formula & symmetry & system & theory & remark & calculated band gap Eg [eV] \\
\hline
MgIr2Zn6(11-20) surface & R-3m & 3.6 Å slab & DFT (PBEsol) & - & 0.0 \\
TiNbMoCo & Imm2 & - & OFR2 & - & 0.0 \\
Hf2ZrCrN4 & Pmmm & - & HSE06 hybrid DFT & - & 0.0 \\
LaRhGeO & P4/nmm & (100) surface, 4.1 Å film & PBEsol+DMFT & doubtful: the k-points may have missed a band edge, or a crossing of bands & 0.3 \\